Computed values

When layered hexagonal AlN co-doped with 25 cat% Ca and 25 cat% Ti, held flat (stress-free, one quasi-random Al24Ca12Ti12N48 cell) is calculated with r²SCAN+rVV10 (remark: not checked against measurements), the energy relative to the wurtzite phase is 135.6 meV per formula unit.
We ran GGA-PBEsol on zinc blende AlN with Zn on 25% of the cation sites and Ta on 12.5% of the cation sites (stress-free, one quasi-random Al30Zn12Ta6N48 cell) (remark: not checked against measurements) and found that its energy relative to the wurtzite phase is 57.0 meV per formula unit.
When rock salt AlN with Mg on 12.5% of the cation sites and Hf on 12.5% of the cation sites (stress-free, one quasi-random Al36Mg6Hf6N48 cell) is calculated with HSE06 on r²SCAN+rVV10 geometries (remark: the same calculation in r2SCAN+rVV10 missed its lab check), the energy relative to the wurtzite phase is 155.0 meV per formula unit.
We ran r²SCAN on layered hexagonal (held flat) AlN with Zn on 33.3% of the cation sites and V on 16.7% of the cation sites (stress-free, one quasi-random Al24Zn16V8N48 cell) (remark: not checked against measurements) and found that its energy relative to the wurtzite phase is 189.9 meV per formula unit.
We ran GGA-PBEsol on layered hexagonal GaN co-doped with 12.5 cat% Ca and 12.5 cat% Si, held flat (stress-free, one quasi-random Ga36Ca6Si6N48 cell) (remark: not checked against measurements) and found that its energy relative to the wurtzite phase is 379.8 meV per formula unit.
We ran DFT-LDA on rock salt GaN with Zn on 6.25% of the cation sites and compensating vacancies on 2.08% of the N sites (stress-free, one quasi-random Ga45Zn3N47 cell) (remark: the same calculation in r2SCAN+rVV10 missed its lab check) and found that its energy relative to the wurtzite phase is 791.4 meV per formula unit.
We ran HSE06 on r²SCAN+rVV10 geometries on B1-phase GaN with Gd occupying 8.33% of cation sites (stress-free, one quasi-random Ga44Gd4N48 cell) (remark: the same calculation in r2SCAN+rVV10 missed its lab check) and found that its energy relative to the wurtzite phase is 831.6 meV per formula unit.
When B3 (zinc blende) Al₀.₇₅Sc₀.₂₅N substitutionally doped with 4.17 cation% Be and 4.17 anion% O (stress-free, one quasi-random Al34Sc12Be2N46O2 cell) is calculated with GGA-PBEsol (remark: not checked against measurements), the energy relative to the wurtzite phase is 93.3 meV per formula unit.
We ran HSE06 on r²SCAN+rVV10 geometries on B1-phase ZnO with Be occupying 8.33% of cation sites (stress-free, one quasi-random Zn44Be4O48 cell) (remark: the same calculation in r2SCAN+rVV10 missed its lab check) and found that its energy relative to the wurtzite phase is 307.2 meV per formula unit.
We ran HSE06 on r²SCAN+rVV10 geometries on rock salt AlN with Y on 25% of the cation sites (stress-free, one quasi-random Al36Y12N48 cell) (remark: the same calculation in r2SCAN+rVV10 missed its lab check) and found that its energy relative to the wurtzite phase is 346.9 meV per formula unit.
We ran GGA-PBEsol on B1-phase GaN with In occupying 25% of cation sites (stress-free, one quasi-random Ga36In12N48 cell) (remark: the same calculation in r2SCAN+rVV10 missed its lab check) and found that its energy relative to the wurtzite phase is 751.9 meV per formula unit.
When Al₀.₆₇Sc₀.₃₃N with 2.08% cation-site B doping in the layered-hexagonal (h-BN-type) phase, layers held planar (stress-free, one quasi-random Al31Sc16BN48 cell) is calculated with HSE06 on r²SCAN+rVV10 geometries (remark: not checked against measurements), the energy relative to the wurtzite phase is 89.4 meV per formula unit.
We ran DFT-LDA on cubic rocksalt (B1) GaN with calcium and tantalum substituting 8.33% and 4.17% of the cations, respectively (stress-free, one quasi-random Ga42Ca4Ta2N48 cell) (remark: the same calculation in r2SCAN+rVV10 missed its lab check) and found that its energy relative to the wurtzite phase is 652.3 meV per formula unit.
We ran GGA-PBEsol on layered hexagonal (held flat) AlN with In on 8.33% of the cation sites, with the dopants filling adjacent basal planes in turn (stress-free, Al44In4N48 cell) (remark: not checked against measurements) and found that its energy relative to the wurtzite phase is 239.9 meV per formula unit.
We ran r²SCAN on h-BN-like GaN with 18.8% Ti and 6.25% compensating vacancies on the cation sublattice, constrained to be planar (stress-free, one quasi-random Ga36Ti9N48 cell) (remark: not checked against measurements) and found that its energy relative to the wurtzite phase is 284.2 meV per formula unit.
We ran r²SCAN on zinc-blende Al₀.₆₇Sc₀.₃₃N doped with 6.25% Zn on the cation sublattice and compensated by 2.08% vacancies on the N sublattice (stress-free, one quasi-random Al29Sc16Zn3N47 cell) (remark: not checked against measurements) and found that its energy relative to the wurtzite phase is 111.8 meV per formula unit.
We ran r²SCAN on B1-phase GaN with Sc occupying 25% of cation sites (stress-free, one quasi-random Ga36Sc12N48 cell) (remark: the same calculation in r2SCAN+rVV10 missed its lab check) and found that its energy relative to the wurtzite phase is 538.0 meV per formula unit.
When B1-phase AlN with In occupying 16.7% of cation sites (stress-free, one quasi-random Al40In8N48 cell) is calculated with r²SCAN+rVV10 (remark: this method missed its lab check), the energy relative to the wurtzite phase is 422.7 meV per formula unit.
When chromium-doped zinc blende AlN, 25 at.% on the cation sublattice (stress-free, one quasi-random Al36Cr12N48 cell) is calculated with r²SCAN (remark: not checked against measurements; a structure has almost no gap, so the k-mesh may be too coarse; an electronic state is unsure), the energy relative to the wurtzite phase is 18.4 meV per formula unit.
When lanthanum-doped zinc blende Al₀.₈₃Sc₀.₁₇N, 2.08 at.% on the cation sublattice (stress-free, one quasi-random Al39Sc8LaN48 cell) is calculated with r²SCAN+rVV10 (remark: not checked against measurements), the energy relative to the wurtzite phase is 74.8 meV per formula unit.
We ran DFT-LDA on boron-doped zinc blende Ga₀.₇₅Sc₀.₂₅N, 4.17 at.% on the cation sublattice (stress-free, one quasi-random Ga34Sc12B2N48 cell) (remark: not checked against measurements) and found that its energy relative to the wurtzite phase is 39.2 meV per formula unit.
We ran DFT-LDA on zinc blende ZnO with Mg on 50% of the cation sites (stress-free, one quasi-random Zn24Mg24O48 cell) (remark: not checked against measurements) and found that its energy relative to the wurtzite phase is 31.2 meV per formula unit.
When rock salt AlN with Dy on 8.33% of the cation sites (stress-free, one quasi-random Al44Dy4N48 cell) is calculated with r²SCAN+rVV10 (remark: this method missed its lab check), the energy relative to the wurtzite phase is 353.8 meV per formula unit.
When B1-structure Al₀.₆₇Sc₀.₃₃N with O at an anion-site fraction of 6.25% and charge-compensating cation vacancies at a cation-site fraction of 2.08% (stress-free, one quasi-random Al31Sc16N45O3 cell) is calculated with GGA-PBEsol (remark: the same calculation in r2SCAN+rVV10 missed its lab check), the energy relative to the wurtzite phase is 22.0 meV per formula unit.